{"formula": "Cd2 Li1 Mg1", "sg": "I4/mmm, no. 139", "xc": "PBE", "heat of formation [eV per atom]": -0.19}
{"formula": "Ce1 Rh6 Si4", "sg": "P-6m2, no. 187", "xc": "PBE", "heat of formation [eV per atom]": -0.99}
{"formula": "Hf2InB2", "sg": "P-6m2", "xc": "r²SCAN+rVV10", "heat of formation [eV per atom]": -0.80}
{"formula": "LuPt2Te6", "sg": "P-3m1", "xc": "rev-vdW-DF2", "heat of formation [eV per atom]": -0.60}
{"formula": "Ir1 Y3", "sg": "Pnma, no. 62", "xc": "r²SCAN", "heat of formation [eV per atom]": -0.60}
{"formula": "Cu1 Na1 S4", "sg": "P2/m, no. 10", "xc": "r²SCAN", "heat of formation [eV per atom]": -0.36}
{"formula": "As1 Sr1", "sg": "R-3m, no. 166", "xc": "r²SCAN+rVV10", "heat of formation [eV per atom]": -1.25}
{"formula": "Li1 O5 S2 Ti2 Y2", "sg": "Immm, no. 71", "xc": "r²SCAN", "heat of formation [eV per atom]": -3.02}
{"formula": "ordered PtSe0.5S0.5", "sg": "P-4m2, no. 115", "xc": "r²SCAN", "heat of formation [eV per atom]": -0.45}
{"formula": "S2 Se1 Sn3", "sg": "Ama2, no. 40", "xc": "r²SCAN", "heat of formation [eV per atom]": -0.46}
{"formula": "Be1 Na2 S4 Ti1", "sg": "I-4, no. 82", "xc": "r²SCAN", "heat of formation [eV per atom]": -1.35}
{"formula": "K3NaH4", "sg": "Pm-3m", "xc": "rev-vdW-DF2", "heat of formation [eV per atom]": -0.24}
{"formula": "Al1 Sc1 Se3", "sg": "C2/m, no. 12", "xc": "rev-vdW-DF2", "heat of formation [eV per atom]": -1.26}
{"formula": "In1 Sn2 Sr1", "sg": "P4/mmm, no. 123", "xc": "r²SCAN", "heat of formation [eV per atom]": -0.39}
{"formula": "As2 Ge1 Rb2", "sg": "Ibam, no. 72", "xc": "r²SCAN+rVV10", "heat of formation [eV per atom]": -0.52}
{"formula": "La2 N1", "sg": "R-3m, no. 166", "xc": "PBEsol", "heat of formation [eV per atom]": -0.94}